[DFT-HSE06] LiY2Cu2 (P4/mbm), at 8 GPa: theoretical band gap = 0.0 eV
[WC] AlAuF₆ (R3̄, rhombohedral) (remark: doubtful: a missing or small moment may come from starting with too little spin, or none): theoretical band gap = 0.0 eV
[DFT-HSE06] La2Ni2Au (Cmmm), -2.4% biaxial strain in the (001) plane: theoretical band gap = 0.0 eV
[r²SCAN+D3(BJ)+SOC] K₂LaSSbTe₃ (Pm, monoclinic): theoretical band gap = 1.5 eV